Ta2Nb2CuAgAl10 (I4/mmm, #139), +3% biaxial strain in the (001) plane | PET-MAD-S 1.6 (machine-learned potential) | strain energy Es: 25.15 meV per atom | average in-plane stress (tensile positive): 8.049 GPa
Cd2Zn2Se3Te (Cm), -4.5% biaxial strain in the (001) plane | r2SCAN meta-GGA (remark: doubtful) | strain energy Es: 27.11 meV per atom
vanadium molybdenum carbide (VMoC) (P3m1, #156), +1% biaxial strain in the (11-20) plane | SevenNet-l3i5 (machine-learned potential) | strain energy Es: 2.446 meV per atom | average in-plane stress (tensile positive): 3.265 GPa
ScGe2SbTe5 (P3m1), +3% biaxial strain in the (0001) plane, other dimensions held | rev-vdW-DF2 | strain energy Es: 15.29 meV per atom | average in-plane stress (tensile positive): 2.652 GPa